Formula	Symmetry	Case	Functional	Result	measured
Na2Se (disodium selenide)	Pn-3m, No. 224	on the lattice of Ag2Se	M11	calculated band gap 6.9 eV	-
NiPtSi2	Pmc21	on the lattice of IrPtSi2	TM	DOS within ~0.2 eV of E_F 0.279 states/eV per atom	-
Ag2Se3	Immm, No. 71	-	TM	DOS within ~0.2 eV of E_F 0.354 states/eV per atom	-
MgNi2Ga	P4_2/mmc, No. 131	-	DFT (r2SCAN)	atomic volume 13 Å3/atom	-
Ba2ScN4	I4/mmm, No. 139	-	SevenNet-l3i5 (machine-learned potential)	bulk elastic modulus 61 GPa	-
ordered CsCaP0.5As0.5	P4mm, No. 99	-	hybrid DFT (HSE06)	calculated lowest direct band-gap energy E_dir 2.582 eV; median energy of optical transitions 4.647 eV	-
cubic barium zirconium oxide	Pm-3m, No. 221	-	DFT (r2SCAN)	lattice constant a 4.205 angstrom; D_calc 6.176 g/cc; average nearest-neighbor distance ⟨d_NN⟩ 2.277 angstrom; shortest Zr–neighbor distance in the first coordination shell 2.103 angstrom; longest Zr–X distance (X = first-shell neighbor) 2.103 angstrom	a = 4.193 Å (cubic perovskite), density = 6.26 g/cm³ (cubic, theoretical (X-ray) density)
RuIrNi2Al4	Pmm2	-	PET-OMat-S (machine-learned potential)	bulk elastic modulus 183 GPa	-